(100)-oriented CaGa$_4$ surface [I4/mmm, tetragonal], 8.6-Å-thick slab
functional: DFT (PBEsol)
surface energy: 0.76 J/m²

La$_3$Zn$_8$GaIn$_3$ [P1, triclinic], short dopant–dopant distance
functional: r2SCAN meta-GGA
density of states within about 0.4 eV of the Fermi level: 0.389 states/eV per atom

V$_6$Al$_2$C [Immm, orthorhombic], neutral vacancy on the vanadium sublattice ($\mathrm{v_{V}}$) (14-fold site), periodic cell with 36 atoms
functional: HISS
density of states within about 0.4 eV of the Fermi level: 0.379 states/eV per atom

Hf$_7$TiMo$_2$Ir$_6$ [C2, monoclinic]
functional: r2SCAN meta-GGA
mean distance from Ti to its 14 nearest neighbours: 2.977 Å
mean distance from Hf to its 14 nearest neighbours: 2.998 Å

(010)-oriented Ca$_2$NiC$_2$ surface [P$\bar{3}$m1, trigonal], 4.4-Å-thick slab
functional: HSE06 hybrid DFT
density of states within about 0.2 eV of the Fermi level: 0.446 states/eV per atom

Cu$_4$Zn$_5$ [I4/mmm, tetragonal]
functional: AM05
remark: without LO-TO splitting
top optical phonon: 252 cm⁻¹

KZn4P3 [R-3m], (11-20) surface, 8.0 Å film
functional: r2SCAN+rVV10
theoretical smallest direct gap: 1.366 eV

(10$\bar{1}$0)-oriented hexagonal Be$_3$N$_2$ surface, 4.9-Å-thick slab
functional: BLYP
electron affinity: 1.97 eV

TiWMo4Cr2C8 [Fmm2]
functional: DFT (PBEsol)
mean distance from Ti to its 6 nearest neighbours: 2.209 Å

Co5NiGa6 [Cmmm]
functional: DFT (PBEsol)
lattice constant a: 4.016 Å
lattice constant b: 12.05 Å
lattice constant c: 5.727 Å
density: 9.244 g/cm³
mean distance to the nearest neighbour: 2.458 Å
shortest distance between two atoms: 2.447 Å

(010)-oriented Hf$_2$ZnSi surface [P2$_1$/m, monoclinic], 9.2-Å-thick slab
functional: BEEF-vdW
remark: doubtful: it includes the strain energy of another functional's geometry
surface energy: 2.10 J/m²

(100)-oriented HfZrCoAs surface [P2$_1$/m, monoclinic], 9.9-Å-thick slab
functional: HISS
theoretical band gap: 0.00 eV

(11$\bar{2}$0)-oriented CoAgAl$_2$ surface [P$\bar{3}$m1, trigonal], 8.5-Å-thick slab
functional: PBEsol+DMFT
largest lasting moment of a d shell in the paramagnet: 0.772 μB
largest instantaneous moment of a d shell: 1.456 μB
mass enhancement of the quasiparticles: 1.986

AsSe2 [C2/m], Bi substituting for Se (next to 1 Se), 1 in 24
functional: HSE06+D3(BJ)
theoretical widest gap near the Fermi level: 0.690 eV
theoretical gap between filled and empty levels: 0.000 eV

YMnCo$_4$ [F$\bar{4}$3m, cubic], Mn-site Cd ($\mathrm{Cd_{Mn}}$), on 1 of 4 sublattice sites
functional: r2SCAN meta-GGA
substitution energy: 0.42 eV

Y6Rh5Ga [C2/m], neutral C interstitial, 24-atom cell
functional: r2SCAN meta-GGA
density of states within about 0.4 eV of the Fermi level: 0.487 states/eV per atom

MgIn$_8$Bi$_6$ [R$\bar{3}$, rhombohedral], Bi-site Pb ($\mathrm{Pb_{Bi}}$), on 1 of 12 sublattice sites
functional: r2SCAN+SOC
remark: doubtful: it includes the strain energy of another functional's geometry
substitution energy: -0.01 eV

(110)-oriented RhInBi surface [F$\bar{4}$3m, cubic], 20.5-Å-thick slab
functional: r2SCAN meta-GGA
work function: 4.36 eV

SrZrPdTe$_3$ [P2$_1$/m, monoclinic]
functional: DFT (PBEsol)
shear modulus (Hill average): 25.10 GPa
Young's modulus (Hill average): 64.69 GPa
Poisson's ratio (Hill average): 0.288
longitudinal speed of sound in a polycrystal: 3.500 km/s
transverse speed of sound in a polycrystal: 1.909 km/s
elastic Debye temperature: 211.7 K

YCu2BiO2Se2 [P4mm], S substituting for Se (site 1 of 2), 1 in 8
functional: HSEsol
theoretical widest gap near the Fermi level: 1.459 eV
theoretical gap between filled and empty levels: 1.459 eV

RuAuZn$_2$ [P4/mmm, tetragonal], neutral antisite Ru on the Au sublattice ($\mathrm{Ru_{Au}}$), supercell size: 32 atoms, reference: pure elements
functional: PET-MAD-S 1.6 (machine-learned potential)
defect formation energy: 1.67 eV

AlAsO4 [Cmmm], (100) surface, 6.0 Å film
functional: HSE06 hybrid DFT
remark: doubtful: it includes the strain energy of another functional's geometry
surface energy: 2.24 J/m²

Ag4Cu, (001) film, about 11 Å thick ({103} on the underlying tetragonal axes)
functional: DFT-LDA
density of states within about 0.2 eV of the Fermi level: 0.299 states/eV per atom

La$_2$O [P4/mmm, tetragonal]
functional: r2SCAN meta-GGA
lattice constant a: 3.670 Å
lattice constant c: 5.139 Å

Hf$_5$Ta$_2$C$_7$ [P$\bar{1}$, triclinic], neutral antisite Hf on the Ta sublattice ($\mathrm{Hf_{Ta}}$), periodic cell with 28 atoms
functional: rev-vdW-DF2
density of states within about 0.4 eV of the Fermi level: 0.182 states/eV per atom

(101)-oriented Ba$_2$Zn surface [I4/mcm, tetragonal], 13.7-Å-thick slab
functional: r2SCAN meta-GGA
surface energy: 0.40 J/m²

(010)-oriented RbInP surface [C2/m, monoclinic], 4.2-Å-thick slab
functional: DFT (PBEsol)
surface energy: 0.47 J/m²

C15 LaCo2 [Fd-3m]
functional: WC
theoretical band gap: 0.00 eV

HfFe5B2 [Immm], neutral B vacancy, 24-atom cell
functional: PBEsol+DMFT
largest lasting moment of a d shell in the paramagnet: 1.688 μB
largest instantaneous moment of a d shell: 2.264 μB

(11$\bar{2}$0)-oriented LiAgC$_2$ surface [P$\bar{6}$m2, hexagonal], 9.4-Å-thick slab
functional: r2SCAN+rVV10
remark: doubtful: it includes the strain energy of another functional's geometry
surface energy: 0.43 J/m²

HfTa$_3$Mn$_8$ [P3m1, trigonal]
functional: HSE06 hybrid DFT
remark: doubtful: the cells may be in different spin or electronic states, so their differences needn't come from the stated change
density of states within about 0.4 eV of the Fermi level: 0.485 states/eV per atom
spin polarisation near the Fermi level: 6.55 %

Nb$_2$Ti$_3$C$_5$ [R$\bar{3}$m, rhombohedral]
functional: r2SCAN+SOC
density of states within about 0.4 eV of the Fermi level: 0.281 states/eV per atom